Calculated properties

revTPSS predicts that cubic Bi2TiAlO6 in Fm-3m, cubic (remark: doubtful) has a density of states N(E) averaged over approximately EF ± 0.2 eV of 0.323 states/eV per atom.